Simulation summary

When PaDyO4 (I41/amd, #141) is calculated with r2SCAN meta-GGA (remark: 4f moments left out), the total magnetic moment per atom is 0.0 Bohr magnetons per atom.